Simulation summary

When the antipolar Pbca phase of ZrO2 with Mn substituted on 6.25% of the cation sites and 3.12% of the O sites vacant for charge compensation (stress-free, one quasi-random Zr30Mn2O62 cell) is calculated with DFT (LDA) (remark: not checked against measurements), the energy relative to the polar Pca21 phase is -10.0 meV per formula unit. When Hf0.5Zr0.5O2, antipolar o-phase (Pbca), Sc on 6.25% of cation sites, 1.56% of O sites vacant for charge compensation and another 1.56% of O sites vacant without compensation (stress-free, one quasi-random Hf15Zr15Sc2O62 cell) is calculated with DFT-r2SCAN (remark: not checked against measurements), the energy relative to the polar Pca21 phase is -10.8 meV per formula unit. When P42/nmc tetragonal Hf0.5Zr0.5O2, Mg on 6.25% of cation sites, compensating O vacancies on 3.12% of O sites (stress-free, one quasi-random Hf15Zr15Mg2O62 cell) is calculated with HSE06 on r²SCAN+rVV10 geometries (remark: the same calculation in r2SCAN+rVV10 missed its lab check), the energy relative to the polar Pca21 phase is 6.8 meV per formula unit.